Calculated properties

formula	case	method	remark	result
alpha-cristobalite SiO2 (101) surface carrying 4.9 × 10¹⁴ single silanols/cm²	band of the Si-O stretch of OH bonded to Si (mixed with the bend of OH bonded to Si; motion of the slab's own bonds; 7 modes per cell) at the reacting site before the step O-SiMe3* + WF6 → O-WF5* + SiMe3F (earlier: SiMe3(NMe2) binds at O-H and loses NMe2 as HNMe2), 1.6 nm² supercell	rev-vdW-DF2	not checked against measurements	infrared intensity per cell for polarization perpendicular to the surface 490 km/mol
otherwise H-passivated Si(001)-(2×1) surface	band of the antisymmetric deformation of GeH3 bonded to Ge (mixed with the antisymmetric deformation of GeH3 bonded to Si; 2 modes per cell) at the reacting site after the step Ge2H6(g) → GeH3* + GeH3* (at the two atoms of one dimer (bare Si and bare Ge)), 2.4 nm² supercell	PBEsol	not checked against measurements; the product may have lower forms; rough, from few k-points	IR intensity per cell summed over both in-plane directions 180 km/mol